DFT results

r²SCAN gives Lu$_5$Pt$_3$ (#193) (cell and coordinates from the r²SCAN meta-GGA) a Fermi velocity averaged over the Fermi surface of 3.10 ×10⁵ m/s.
GGA-PBEsol gives δ′-NbN (cell and coordinates from the r²SCAN meta-GGA) a Fermi velocity averaged over the Fermi surface of 4.88 ×10⁵ m/s.
HSE gives LuB$_2$C (#55) (r2SCAN-relaxed structure, c < a < b) a Fermi velocity averaged over the Fermi surface of 7.39 ×10⁵ m/s.
LAK gives LiCu2P2 (I4/mmm) (r2SCAN structure) a Fermi velocity averaged over the Fermi surface of 8.24 ×10⁵ m/s.
r²SCAN gives L10 PtCd (cell and coordinates from the r²SCAN meta-GGA) a Fermi velocity averaged over the Fermi surface of 12.2 ×10⁵ m/s.
r2SCAN+SOC gives YOsB4 (Pbam) (r2SCAN structure, axes c < a < b) a Fermi velocity averaged over the Fermi surface of 4.80 ×10⁵ m/s.
r2SCAN+SOC gives Heusler LuPd$_2$In (cell and coordinates from the r²SCAN meta-GGA) a Fermi velocity averaged over the Fermi surface of 8.07 ×10⁵ m/s.
GGA-PBEsol predicts that ScAu$_2$ (#139) (cell and coordinates from the r²SCAN meta-GGA) has a Fermi velocity averaged over the Fermi surface of 6.71 ×10⁵ m/s.
GGA-PBEsol predicts that LaMgCu$_2$ (#194) (cell and coordinates from the r²SCAN meta-GGA) has a Fermi velocity averaged over the Fermi surface of 4.72 ×10⁵ m/s.
r²SCAN gives BaCd$_2$ (#74) (relaxed using the r2SCAN functional, a the shortest axis and c the longest) a Fermi velocity averaged over the Fermi surface of 5.05 ×10⁵ m/s.
HSE predicts that Pt2ZrIn (Fm-3m) (r2SCAN structure) (remark: the lattice has imaginary phonons at 295 K in one or more functionals) has a Fermi velocity averaged over the Fermi surface of 7.69 ×10⁵ m/s.
r²SCAN gives Ba3Sn5 (Cmcm) (r2SCAN structure, axes b < a < c) a Fermi velocity averaged over the Fermi surface of 3.68 ×10⁵ m/s.